First-principles data

1. CaCe3Se2S2 (Pmm2), 2 + 2 superlattice: PET-OMat-S (machine-learned potential) energy of formation -1.9 eV per atom